According to r2SCAN, NaCl-type lanthanum monosulphide (+3% biaxial strain in the (001) plane, other dimensions held) has an ab-plane ρ × λ of 12.45 10⁻¹⁶ Ω m², a bulk resistivity × MFP, c direction of 11.02 10⁻¹⁶ Ω m², an energy relative to the unstrained structure of 29.41 meV/atom and a mean in-plane stress σ∥ (positive = tensile) of 5.595 GPa.